Calculated properties

At the HSEsol level, NaYSn2O6 (P4/mmm) (on the lattice of NaLaSn2O6) shows a calculated band gap of 2.90 eV.

According to GGA-PBEsol, B6Nb5 (Cmmm) (under biaxial strain of -0.8% in the (100) plane) has a density of states N(E) averaged over approximately E_F ± 0.4 eV of 0.273 states/eV per atom, a strain energy of 2.694 meV per atom and a ⟨σ_∥⟩ (tension positive) of -5.054 GPa.

At the TM level, BiPb2SbTe5 (P1) shows a calculated band gap of 0.67 eV.

At the r2SCAN+D3(BJ) level, Ag3PSe4 (Pmn2_1) shows a calculated band gap of 0.83 eV.